Calculated properties

| compound | symmetry | case | functional | remark | fault energy per unit area [mJ/m²] |
|---|---|---|---|---|---|
| indium monophosphide (InP) | P63mc, No. 186 | I3 stacking fault, also called T2, on the (0001) plane | LDA on r2SCAN geometries | not checked against measurements | -26.9 |
| carborundum (SiC) | F-43m, No. 216 | (111) coherent twin boundary, a rotation twin, under 2% tensile biaxial strain in the plane | DFT-r2SCAN | not checked against measurements | 10.3 |
| GaAs | F-43m | antiphase boundary on (110), after sliding sideways from the ideal structure, with 2×10²⁰ free electrons per cm³ | LDA on r2SCAN geometries | not checked against measurements | 424 |